Computed values

compound & system & theory & remark & result \\
\hline
C penetration into Ti(0001) & 1.9 C atoms/nm², from the lowest-energy site within 2.15 Å below the surface to the lowest-energy site at a depth of 2.15–4.3 Å & RPBE + harmonic transition-state theory on rescaled rev-vdW-DF2 geometries and vibrations & the same calculation in rev-vdW-DF2 missed its lab check; magnetic, but relaxed without spin; a whole plane shifted sideways, so it may depend on the slab's size & log₁₀[k(200 °C)/s⁻¹] -1.9; log₁₀[k(300 °C)/s⁻¹] 0.7; log₁₀[k(400 °C)/s⁻¹] 2.6 \\
outward diffusion of H at the ferromagnetic Co(0001) surface & the most weakly bound atom of an adsorbed layer of 14.7 H atoms/nm² (7 per cell), with the others left on the surface, from its most stable site up to 2.15 Å deep to that on the surface, no tunneling & rev-vdW-DF2 + harmonic transition-state theory & not checked against measurements; the saddle leads to a state with another adatom moved & log₁₀[k(200 °C)/s⁻¹] 10.4; log₁₀[k(300 °C)/s⁻¹] 10.9; log₁₀[k(400 °C)/s⁻¹] 11.2 \\
a-As$_2$Se$_3$ & reaction Se-Se + HCl → Se-Cl + H-Se of one molecule with one Se-Se bond, at one 2.35 Å bond picked for a low transition state and for a low product, with the attacked Se bonded to 1 Se and 1 As, and the leaving Se to 1 Se and 1 As at an angle of 92° to the bond & transition-state theory on r2SCAN+rVV10 & not checked against measurements; a learned potential made the glass; may be several orders of magnitude too high; the highest of 2 saddles; no tunnelling or back reaction & log10 of the rate constant in s⁻¹ from the pre-reaction complex at 25 °C 3.1; log10(r/s⁻¹) for the per-bond rate r at 25 °C and an equilibrium gas pressure of 1 bar -6.4 \\
N penetration into Ru(10-11) & 7 N adatoms per cell (10.6 per nm²), the least tightly bound one going from its lowest-energy adsorbed state to its lowest-energy absorbed state up to 2.15 Å deep, the rest staying on the surface & RPBE + harmonic transition-state theory on rescaled rev-vdW-DF2 geometries and vibrations & not checked against measurements; metastable, as a structure with two adatoms bonded lies lower; the highest saddle may be that of a move along the surface & log₁₀[k(200 °C)/s⁻¹] -2.3; log₁₀[k(300 °C)/s⁻¹] 0.3; log₁₀[k(400 °C)/s⁻¹] 2.2 \\
F diffusing inward at the Si-terminated C49-TiSi$_2$(021) surface & axes a < c < b, 1.2 F atoms/nm², from its most stable site on the surface to that up to 2.37 Å deep & BEEF-vdW + harmonic transition-state theory on rescaled rev-vdW-DF2 geometries and vibrations & not checked against measurements; the real surface would probably be partly covered by its own adatoms & log₁₀[k(200 °C)/s⁻¹] -23.6; log₁₀[k(300 °C)/s⁻¹] -17.3; log₁₀[k(400 °C)/s⁻¹] -12.8 \\
outward diffusion of N at the Rh(100) surface & the most weakly bound atom of an adsorbed layer of 10.4 N atoms/nm² (6 per cell), with the others left on the surface, from its most stable site 2.15 to 4.3 Å deep to that up to 2.15 Å deep & r2SCAN+rVV10 + harmonic transition-state theory on rescaled rev-vdW-DF2 geometries and vibrations & not checked against measurements; a whole plane shifted sideways, so it may depend on the slab's size & log₁₀[k(200 °C)/s⁻¹] 5.3; log₁₀[k(300 °C)/s⁻¹] 6.7; log₁₀[k(400 °C)/s⁻¹] 7.6 \\